First-principles data

At the r2SCAN+rVV10 level, Br on the Te site in rhombohedral Sb2Te3 (lattice site of multiplicity 3 and Wyckoff letter a, bonded to 6 Sb, bond lengths averaging 3.17 Å) shows a Q_Bader(Br), q = +1 of -0.58 e.
According to DFT (r2SCAN), Br on As's site in Al8SbAs7 (space group F-43m) (an ordered alloy, on the 24g site with 4 Al neighbours at a mean 2.47 Å) has a Q_Bader(Br), q = +2 of -0.88 e and a Q_Bader(Br), q = 0 of -0.91 e.